1. Zr₄IrGa (I422): HSE12s calculated bandgap 0.00 eV
2. Ga4As3Bi (P-43m): MACE-MPA-0 (machine-learned potential) min. optical phonon freq. at Γ (imag. as negative) 61.77 1/cm
3. NaAgLi₂ZrO₄ (Cm): DFT-PBEsol (remark: doubtful) harmonic mean of the directional hole effective masses 2.644 mₑ
4. ordered PbGe₀.₅Si₃.₅ (Imm2): DFT-HSE06 (remark: doubtful) calculated smallest direct gap 0.252 eV
5. ZrMoSn₂S₈ (C2/m): DFT-PBEsol ΔEf -0.69 eV atom⁻¹
6. Ca₄SbTe₂Cl (I4/mmm): PET-OMAD-S (machine-learned potential) ΔEf -1.59 eV atom⁻¹
7. TaNb₃AsSb₃ (Pmm2): DFT-PBEsol D(E) averaged from about 0.2 eV below to about 0.2 eV above EF 0.244 states/eV per atom, isotropic shear modulus μ (Hill approximation) 67.76 GPa, polycrystalline Young's modulus (Hill) 176.5 GPa, Poisson's ratio νH in the Hill approximation 0.302, longitudinal acoustic velocity (polycrystalline average) 5.039 km s⁻¹, S-wave velocity of the polycrystalline material 2.683 km s⁻¹
8. CsRbAgSb (P2₁/m): DFT-r2SCAN ΔEf -0.50 eV atom⁻¹